1. amorphous In-Ga-Zn oxide (In:Ga:Zn = 4:1:1), Ga atom (bonded to 4 O at 1.79 to 1.96 Å), defect-free, quenched sample 7: LAK on r2SCAN geometries (remark: such values missed their lab check; a learned potential made the glass) nuclear quadrupole coupling constant C_Q of ⁷¹Ga -33.2 MHz
2. HF-mediated Ge–O bond scission in the GeO2 model cluster Ge(OH)3-OGe(OH)3 in water, with 6 extra explicit water molecules and 1 M etchant, via an associative route: PBE0-D3(BJ)/SMD//B3LYP-D4 (remark: this method missed its lab check; the change with temperature is unreliable) log10(k_Eyring/s⁻¹) per bond at 80 °C with 1 mol/L etchant 8.1
3. the reaction CH3CH2OH* → CH3CHOH* + H* on Ru(0001) precovered with 3.1 Me-amd per nm², 1.59 nm² cell, Me-amd: N,N'-dimethylacetamidinate: RPBE//rev-vdW-DF2 (remark: it binds differently on the clean surface; the clean surface's cell may differ in width) ETS(covered) − ETS(clean), both relative to the gas phase 1.63 eV
4. wurtzite AlN (P63mc), Y on Al's site next to a vacancy of N, charge +3, atom: Al with 4 N at 1.83 to 2.10 Å and 3 Al at 2.60 Å, 2.7 Å from the defect: PBEsol ΔSCF on r2SCAN geometries (remark: such values missed their lab check, which had only other elements) EB(Al 2p) − EB(Al 2p, perfect crystal) 1.67 eV
5. (101) face of low cristobalite (SiO2) bearing 4.9 F atoms per nm², etch step (*O)SiF3 + ClF3(g) → *OClF2 + SiF4(g) (ClF3 breaking the last Si-O back bond; once the site has reacted with 2 HF), in-plane cell area of 1.63 nm²: HSE06-D3(BJ)//r2SCAN+rVV10 (remark: other bonds change too) theoretical band gap Eg of the thin slab after reaction (surface states included, any gas-phase product removed) 5.35 eV, E_HOMO of the reacted slab (E_vac = 0, any gas product removed) -10.02 eV, E_LUMO − E_vac of the slab (after the step, any gaseous product desorbed) -4.67 eV
6. amorphous In-Ga-O with In:Ga = 1:2, Ga atom (bonded to 4 O; 3.04 Å from the defect) at an O vacancy holding two H (charge +2; as one H on metal and a hydroxyl; the missing O was bonded to 1 In and 2 Ga; nearest metals Ga at 1.9 Å, In at 2.2 Å, Ga at 2.5 Å, Ga at 2.8 Å and Ga at 3.6 Å): DFT-r2SCAN (remark: such values missed their lab check; a learned potential made the glass) nuclear quadrupole coupling constant C_Q of ⁷¹Ga -16.1 MHz, electric-field-gradient (EFG) asymmetry η 0.29
7. SiC (P63mc, No. 186), interstitial sodium atom at a (0001) triple Shockley fault (3SSF) with (5,3) stacking, 4H polytype, Zhdanov stacking sequence running towards the silicon face, in the +1 charge state: HSE06 on r2SCAN geometries (VASP) (remark: not checked against measurements; uncertain by about 0.01 eV from the potential step across the fault) segregation energy at the lowest site near the fault centre, negative if bound, from the lower-energy side of the polar fault 0.193 eV
8. N on Si's site near the interface of pseudomorphic Si0.5Ge0.5 on Si(001), 3.1 Å into the Si from interface 1: DFT-r2SCAN (remark: one site in one model; one charge is only metastable; the same calculation in HSE06 missed its lab check) ε(+1/0) − E_VBM, Si0.5Ge0.5 -0.32 eV
9. 2H-MoS2 (P63/mmc, No. 194), sulfur vacancy (V_S), μ_tot(q = 0) = 0 μB, μ_tot(q = -1) = 1 μB: DD-r2SCAN (remark: may be a broken-symmetry spin state; such values missed their lab check) spectral width of the emission at T = 0 K (e⁻ capture, initial q = 0) 0.10 eV, luminescence band width at 0 K for capture of a hole by the defect with charge -1 0.10 eV
10. the reaction HI* + O* → OH* + I* on Co/Si-terminated CoSi2(110): harmonic transition-state theory on optB88-vdW//rev-vdW-DF2 (remark: the same calculation in rev-vdW-DF2 missed its lab check on barriers) log10(k_rev/s⁻¹) at 300 °C, per site at unit coverages 8.8
11. interstitial H near the interface of amorphous Al2O3 on SnO(001), 0.0 Å into SnO from interface 1, bonded to 1 O in charge state +1 and to 1 Sn in charge state -1: TASK (remark: one site in one model; one charge is only metastable; includes a wider rearrangement of the stack; the H stays a proton, with its electrons on the stack's own atoms; the same calculation in HSE06 missed its lab check) ε(0/-1) − E_VBM, SnO -0.01 eV
12. substitutional Ta on the Ni site in amorphous Ni50Zr50, arithmetic mean over sites: DFT-r2SCAN (remark: not checked against measurements; a learned potential made the glass; only 2 sites gave a value) formation energy of the substitutional atom, bulk Ta and Ni references 1.91 eV
13. bixbyite In2O3, molybdenum-fluorine pair (Mo_In–F_i), charge +1, spin 1/2, on the In site with 6 O at a mean 2.19 Å, about C1 symmetry, nucleus: In with 6 O at 2.16 to 2.25 Å, 3.42 Å from the atom with the most spin: PBEsol on HSE06 geometries CQ(¹¹⁵In) 164 MHz, net unpaired spin inside the atomic Voronoi polyhedron 0.011 electrons
14. glassy HfAl2O5, one triplet O2 molecule, lowest-energy interstitial site of one cell, centre 0.89 Å from the nearest pristine host atom, shortest contact with the host O···Hf 2.43 Å: PBE0-D3(BJ) on r2SCAN+rVV10 geometries (remark: not checked against measurements; a learned potential made the glass; bonds of the glass change; the search can miss sites where the gas takes an electron or reacts) solution energy E_sol (gas-phase reference, negative = bound) 1.04 eV
15. amorphous In-Zn-O with In:Zn = 5:1, O atom (neighbours Zn at 2.05 Å (which has 5 O), In at 2.14 Å (5 O), In at 2.17 Å (6 O), In at 2.17 Å (5 O); 3.39 Å from the defect) at an O vacancy (charge +2; the missing O was bonded to 3 In and 1 Zn; nearest metals Zn at 1.3 Å, In at 2.3 Å, In at 2.4 Å, In at 2.9 Å and Zn at 3.2 Å): DFT-r2SCAN (remark: not checked against measurements; a learned potential made the glass; includes a lasting rearrangement of the glass; without the cell's charged background, about 0.2 eV higher per unit of positive charge; with the core hole its sign may differ) initial-state O 1s core-level binding energy shift relative to the O average in the defect-free film 0.39 eV, O 1s binding energy shift without final-state effects, relative to the same atom in the absence of the defect 0.64 eV
16. diamond-cubic Ge (Fd-3m), C on Ge's site next to C on Ge's site, net spin 0 μB at charge 0 and 1 μB at charge -1: DD-r2SCAN (remark: the pair isn't bound at some charges; one vibration describes it poorly; from an extrapolated curve; such values missed their lab check) Huang–Rhys factor in charge state 0, starting from the geometry of charge state -1 9.7, Huang–Rhys factor in charge state -1, starting from the geometry of charge state 0 63
17. alpha-Al2O3 (R-3c, No. 167), carbon-magnesium pair (C_O–Mg_Al), charge state -1, total spin 1, approximate point group C1: DD-PBE0 on HSE06 geometries sum of Al atomic spin populations 0.14 electrons, sum of C atomic spin populations 1.49 electrons, sum of Mg atomic spin populations 0.06 electrons, sum of O atomic spin populations 0.32 electrons
18. As_Ga centre near the interface of HfO2-capped GaAs(110), interface 2, lower (110) surface of GaAs adjoining HfO2: site 1.1 Å within GaAs, bonded to 3 As + 1 O: DFT-r2SCAN (remark: one site in one model; shallow levels aren't counted; includes a wider rearrangement of the stack; the defect moves or rebonds away from this site) q(EF = E_VBM), GaAs 0.00 e, thermodynamically stable charge state at EF = E_CBM in GaAs -2 e
19. gas-phase H2S activation by NiCl2 through oxidative addition to yield NiH(SH)Cl2: ωB97X-D3(BJ) (remark: spin-contaminated; a species has a lower, rearranged form) separation in the product of the sulfur and hydrogen atoms whose bond was cleaved 3.77 Å, S–H Mayer bond order in the product (broken bond) 0.05, newly formed Ni–S bond distance in the product 2.36 Å, Mayer bond order of the new Ni-S bond in the product 0.50, newly formed Ni–H bond distance in the product 1.42 Å, Mayer bond order of the new Ni-H bond in the product 0.78
20. amorphous Ga-Zn-O with Ga:Zn = 2:1, O atom (of a hydroxyl; neighbours Ga at 1.87 Å (which has 4 O), Ga at 1.96 Å (3 O); H at 0.969 Å; 0.97 Å from the defect) at an O vacancy holding two H (charge +2; as one H on metal and a hydroxyl; the missing O was bonded to 2 Ga and 1 Zn; nearest metals Ga at 1.8 Å, Ga at 1.9 Å, Zn at 3.2 Å, Ga at 3.4 Å and Ga at 3.5 Å): HSE06 on r2SCAN geometries (remark: such values missed their lab check; a learned potential made the glass; the sign means little, as η is near 1) ¹⁷O NMR quadrupolar coupling parameter C_Q 7.94 MHz, electric-field-gradient (EFG) asymmetry η 0.78
21. surface reaction CH2CHCH2_ads → CH2CHCH_ads + H_ads on single-crystal Rh(100): optB88-vdW//rev-vdW-DF2 (remark: the same calculation in rev-vdW-DF2 missed its lab check) activation energy from the adsorbed reactant 0.44 eV
22. non-crystalline Ga2O3, O atom (bonded to 3 Ga; 3.56 Å from the defect) at interstitial H (charge +1; as a hydroxyl; nearest metals Ga at 2.5 Å, Ga at 2.5 Å, Ga at 2.7 Å, Ga at 2.9 Å and Ga at 3.1 Å): LAK on r2SCAN geometries (remark: such values missed their lab check; a learned potential made the glass) ¹⁷O NMR quadrupolar coupling parameter C_Q 3.82 MHz
23. β-Si3N4(0001) with 6.0 F and 6.0 NH per nm², C atom (in C11H13Hf; bonded to 3 H and Hf) of reacted HfCp2Me2 (split into C11H13FHf (with F from the slab, with no bond to the surface) and CH3 (on Si)), surface coverage 0.67 nm⁻²: r2SCAN on r2SCAN+rVV10 geometries (remark: other products may be lower) Bader atomic charge q(C) in the electronic ground state -0.41 e, net Bader charge of the core-ionized carbon atom, core-hole charge included -1.24 e, extra electrons in the adsorbate's Bader volumes with the core hole relative to the ground state (overestimate of charge transfer) 0.08
24. bare m-HfO2(-111) surface, surface Hf atom (bonded to 6 O, and to F of the adsorbate; 1.3 Å below the adsorbate-free surface's top heavy atom; one of 2 alike) beside intact adsorbed BF3, surface coverage 0.76 nm⁻²: r2SCAN+rVV10 length of the shortest hafnium–oxygen bond 2.08 Å, longest Hf-O bond distance 2.18 Å, interatomic distance of the Hf-F bond (substrate to adsorbate) 2.23 Å